First-principles data

Task: estimate the BEEF-vdW result for the (10-11) surface of Sc4Pt2Ag in R-3m (11.8 Å film).
Answer: vacuum work function 3.3 eV

Task: estimate the PBEsol result for the (10-11) surface of V2Ru in P-3m1 (10.7 Å film).
Answer: vacuum work function 4.0 eV

Q: What does N12 give for the Zr₃Hf₂C₂N₃ (110) surface in I4/mmm (9.2 Å thick layer)?
A: The vacuum work function is 2.4 eV.

Task: estimate the r²SCAN result for the FePTe (001) surface in P2₁/c (13.7 Å thick layer).
Answer: vacuum work function 4.7 eV